First-principles data

Ni on the Ti sublattice at the (113) twin in C54 TiSi2 (1.4 solute atoms per nm², axes named a < b < c) was studied in r2SCAN (remark: not checked against measurements), where its minimum E_seg with respect to an equivalent bulk TiSi2 site (negative if bound) equals -1.89 eV.
Within harmonic transition-state theory on r2SCAN+rVV10//rev-vdW-DF2, the reaction TaBr5* → TaBr4* + Br* on Si-terminated TaSi2(10-12) precovered with 6.5 CH3 per nm² (1.53 nm² cell) (remark: the same calculation in rev-vdW-DF2 missed its lab check on clean surfaces' barriers; the surface itself rearranges; the saddle has no imaginary mode on a rigid slab; the layer rearranges into a higher form than its reference, and a lower one may exist; getting through the layer probably has a higher barrier; may be too fast, as any rise to the separated fragments isn't counted) is found to have a log₁₀ of the forward rate constant k_f (s⁻¹) at 200 °C of 5.9, a log₁₀ of the forward rate constant k_f (s⁻¹) at 300 °C of 6.7 and a log₁₀ of the forward rate constant k_f (s⁻¹) at 400 °C of 7.2.
Within HSE06, Ge-site Ti in α-quartz germania in No. 152 (charge +1, spin 1/2, about C1 symmetry, nucleus: O with 1 Ge at 1.85 Å and 1 Ti at 1.99 Å, with the most spin) (remark: a lower, rearranged state exists) is found to have an isotropic part of the ¹⁷O hyperfine tensor of -48.7 MHz, an anisotropic part b of the ¹⁷O hyperfine interaction (A∥ = a_iso + 2b) of -130 MHz, an electric quadrupole interaction constant eQV_zz/h of O-17 of -13.7 MHz, an asymmetry of the EFG tensor of 0.63, a spin density integrated over the atom's Voronoi cell of 0.882 electrons and an integrated s spin density inside the atomic PAW sphere of 0.013 electrons.
Within ωB97X-D3(BJ), the gas-phase ligand exchange Rh(hfac)(CO)2 + Zn(C2H5)2 → Rh(C2H5)(CO)2 + Zn(C2H5)(hfac) (hfac: hexafluoroacetylacetonate) is found to have a distance between the Rh and O atoms of the reacting bond in the first reactant of 2.05 angstrom, a MBO of the reacting Rh–O bond in reactant 1 of 0.74, a Hirshfeld charge q_Rh in reactant 1 of 0.25 e, a length of the reacting Zn–C bond in the second reactant of 1.96 angstrom, a Zn–C Mayer bond order in the second reactant (reacting bond) of 0.97 and a Hirshfeld (stockholder) charge of zinc in the second reactant of 0.48 e.
[RuO2(C6H6O7)(H2O)] in aqueous solution (trigonal bipyramidal, triplet, ligand bound by 1 alcohol O and 1 carboxyl O, protonated at carboxyl O ×2; ligand, in any protonation state: citrate) was studied in ωB97M-V/SMD//B3LYP-D4 with no outer waters, where its ε_HOMO equals -10.321 eV, its lowest unoccupied MO energy (orbital may be spatially diffuse) equals -2.193 eV, its implicit solvation energy equals -205.2 kJ/mol and its net dipole moment equals 18.84 D.
Within r2SCAN + T-matrix and Boltzmann transport, As on Hf's site in monoclinic HfO2 in P21/c (charge +1, no free-carrier scattering, 1e20 defects/cm³, averaged over directions) (remark: this method missed its lab check on dopants that give free carriers; the defect's scattering is probably a little low; the host's anharmonic force constants fit less well than usual) is found to have a κ_lat at room temperature with the defect modeled as a pure force-constant perturbation of 11.1 W m⁻¹ K⁻¹.
Within RPBE//rev-vdW-DF2, *SiH3SiH2SiH2 decomposition to *SiH2SiH2 + *SiH3 over the Ni/Si-terminated (010) facet of NiSi (lattice constants b < a < c) (remark: not checked against measurements; an adsorbate has partly split; a pose with a barely broken bond is lower) is found to have a ΔE_rxn (species adsorbed separately) of -0.39 eV.
Within optB86b-vdW, a bilayer of ZrSSe (S-Zr-Se from the bottom) midway between AbC AbC and AbC BcA stacking (anion positions in capital letters, lowest atomic plane first) (remark: not checked against measurements; sensitive to the choice of valence shells) is found to have a total energy relative to the AbC AbC-stacked bilayer of 29.29 meV per unit cell and an interlayer gap Δz between the interfacial atomic planes of 3.122 angstrom.